{"compound": "gaseous Ir(C2H4)(CO)⁺", "system": "singlet, cation of: carbonyl(ethylene)iridium", "method": "ωB97X-D3(BJ)", "Ir partial atomic charge (Hirshfeld) [e]": 0.53, "ethylene ligand charge (Hirshfeld) [e]": 0.29, "Hirshfeld partial charge on the carbonyl (CO) ligand [e]": 0.18}
{"compound": "gaseous IrCp(SMe2)⁻", "system": "doublet, anion of: (cyclopentadienyl)(dimethyl sulfide)iridium", "method": "ωB97X-D3(BJ)", "Ir partial atomic charge (Hirshfeld) [e]": -0.25, "Hirshfeld charge on the Cp ligand [e]": -0.55, "Hirshfeld charge on the dimethyl sulfide ligand [e]": -0.20, "Ir Hirshfeld spin population": 0.72, "Hirshfeld spin population ρ_s(Cp)": 0.15, "Hirshfeld spin population on the dimethyl sulfide ligand": 0.13}
{"compound": "gaseous Ir(NH2)2⁻", "system": "singlet, anion of: diamidoiridium", "method": "ωB97X-D3(BJ)", "Ir partial atomic charge (Hirshfeld) [e]": -0.45, "q_Hirshfeld per amido ligand [e]": -0.27}
{"compound": "gaseous IrF(CO)3⁺", "system": "doublet, cation of: tricarbonylfluoroiridium", "method": "ωB97X-D3(BJ)", "Ir partial atomic charge (Hirshfeld) [e]": 0.47, "F partial atomic charge (Hirshfeld) [e]": -0.24, "minimum Hirshfeld charge on a single CO ligand [e]": 0.20, "maximum Hirshfeld ligand charge q_max(CO) [e]": 0.29, "Ir Hirshfeld spin population": 0.93, "F Hirshfeld spin population": 0.05}
{"compound": "gaseous Ir(acac)", "system": "name: (acetylacetonato)iridium", "method": "ωB97X-D3(BJ)", "Ir partial atomic charge (Hirshfeld) [e]": 0.05, "total Hirshfeld charge of the acac fragment [e]": -0.05}
{"compound": "gaseous Ir(SiH3)⁺", "system": "doublet, rearranged, cation of: (silyl)iridium", "method": "ωB97X-D3(BJ)", "Ir partial atomic charge (Hirshfeld) [e]": 0.42, "Ir Hirshfeld spin population": 0.99}
{"compound": "gaseous IrF2(NH2)⁻", "system": "doublet, anion of: amidodifluoroiridium", "method": "ωB97X-D3(BJ)", "Ir partial atomic charge (Hirshfeld) [e]": 0.00, "partial charge per F atom (Hirshfeld) [e]": -0.38, "Hirshfeld partial charge on the amido ligand [e]": -0.25, "Ir Hirshfeld spin population": 0.88, "Hirshfeld spin density on each fluorine atom": 0.07, "Hirshfeld spin population on the NH2 ligand": -0.01}
{"compound": "gaseous Ir(EtCp)(C2H4)", "system": "name: (ethylcyclopentadienyl)(ethylene)iridium", "method": "ωB97X-D3(BJ)", "Ir partial atomic charge (Hirshfeld) [e]": 0.14, "Hirshfeld charge of the ethylcyclopentadienyl group [e]": 0.06, "ethylene ligand charge (Hirshfeld) [e]": -0.20}
{"compound": "gaseous IrCp(CO)(N2)⁺", "system": "doublet, cation of: carbonyl(cyclopentadienyl)(dinitrogen)iridium", "method": "ωB97X-D3(BJ)", "Ir partial atomic charge (Hirshfeld) [e]": 0.23, "Hirshfeld charge on the Cp ligand [e]": 0.45, "Hirshfeld partial charge on the carbonyl (CO) ligand [e]": 0.14, "Hirshfeld charge on the dinitrogen ligand [e]": 0.17, "Ir Hirshfeld spin population": 0.54, "Hirshfeld spin population ρ_s(Cp)": 0.29}
{"compound": "gaseous Ir(Me-amd)2⁺", "system": "singlet, cation of: bis(N,N'-dimethylacetamidinato)iridium", "method": "ωB97X-D3(BJ)", "remark": "a ground state's spin is unsure", "Ir partial atomic charge (Hirshfeld) [e]": 0.29, "Hirshfeld charge on each N,N'-dimethylacetamidinato ligand [e]": 0.36}
{"compound": "gaseous Ir(CNMe)⁻", "system": "singlet, anion of: (methyl isocyanide)iridium", "method": "ωB97X-D3(BJ)", "Ir partial atomic charge (Hirshfeld) [e]": -0.59, "Hirshfeld charge on the methyl isocyanide ligand [e]": -0.41}
{"compound": "gaseous Ir(CO)(PF3)", "system": "name: carbonyl(trifluorophosphine)iridium", "method": "ωB97X-D3(BJ)", "Ir partial atomic charge (Hirshfeld) [e]": -0.14, "Hirshfeld partial charge on the carbonyl (CO) ligand [e]": 0.04, "net Hirshfeld charge of the PF3 fragment [e]": 0.10, "Ir Hirshfeld spin population": 1.01, "Hirshfeld spin population on the carbonyl ligand": -0.01, "Hirshfeld spin population on the trifluorophosphine ligand": 0.00}
{"compound": "gaseous Ir(CO)(PF3)⁻", "system": "singlet, anion of: carbonyl(trifluorophosphine)iridium", "method": "ωB97X-D3(BJ)", "Ir partial atomic charge (Hirshfeld) [e]": -0.34, "Hirshfeld partial charge on the carbonyl (CO) ligand [e]": -0.31, "net Hirshfeld charge of the PF3 fragment [e]": -0.35}
{"compound": "gaseous Ir(OMe)2", "system": "name: dimethoxoiridium", "method": "ωB97X-D3(BJ)", "remark": "a ground state's spin is unsure", "Ir partial atomic charge (Hirshfeld) [e]": 0.10, "partial charge on each coordinated methoxy group in the Hirshfeld scheme [e]": -0.05, "Ir Hirshfeld spin population": 0.75, "ρ_spin(Hirshfeld) per OMe ligand": 0.13}
{"compound": "gaseous Ir(Me-amd)(C2H4)2⁺", "system": "doublet, cation of: (N,N'-dimethylacetamidinato)bis(ethylene)iridium", "method": "ωB97X-D3(BJ)", "Ir partial atomic charge (Hirshfeld) [e]": 0.39, "Hirshfeld charge on the N,N'-dimethylacetamidinato ligand [e]": 0.31, "Hirshfeld charge on each ethylene ligand [e]": 0.15, "Ir Hirshfeld spin population": 0.73, "Hirshfeld spin population on the N,N'-dimethylacetamidinato ligand": 0.24, "Hirshfeld spin population on each ethylene ligand": 0.02}
{"compound": "gaseous IrO(OH)⁺", "system": "doublet, cation of: hydroxooxoiridium", "method": "ωB97X-D3(BJ)", "Ir partial atomic charge (Hirshfeld) [e]": 0.87, "charge from Hirshfeld population analysis on the lone O bound to the central Ir [e]": -0.01, "Hirshfeld charge on the OH ligand [e]": 0.14, "Ir Hirshfeld spin population": 0.90, "Hirshfeld spin population on the terminal O atom bonded to the central Ir": 0.10, "Hirshfeld fragment spin population ρ_spin of the hydroxo ligand": 0.00}